At the SCAN+rVV10 level, RbAg2RhF6 in R-3 shows a CBM effective mass of 0.57 m0. According to HSE06, AgNi2PdSn2 in Cmmm has a volume of 17.9 Å³ per atom. According to MACE-MPA-0 (machine-learned potential), Cr4TaTi in F-43m has a volume of 13.7 Å³ per atom. At the PET-MAD-S 1.6 (machine-learned potential) level, LaZn4Pd in F-43m (remark: doubtful: the cell is unstable against strain in DFT) shows a single-crystal elastic constant C11 of 75.52 GPa, a single-crystal elastic constant C12 of 80.63 GPa and a single-crystal elastic constant C44 of -5.48 GPa.